{"formula": "Ag2Te2S", "sg": "C2/m", "case": "(001) surface", "xc": "RPBE", "remark": "relaxed again to a c axis 28% longer than its try's", "DFT-RPBE adsorption energy E_ads of H [eV]": 0.11, "DFT-RPBE adsorption energy E_ads of Cl [eV]": 0.34, "hydrogen adsorption energy minus chlorine adsorption energy calculated with the RPBE functional [eV]": -0.23}